Simulation summary

magnesium-doped GaSb with a dopant concentration of 10^18.82 cm⁻³, grown at 550 °C and anion share 0.6; r²SCAN; log10 of the hole concentration in cm⁻³ 18.83; acceptor level measured from the valence-band edge 0.0102 eV; thermodynamic supersaturation -0.286 eV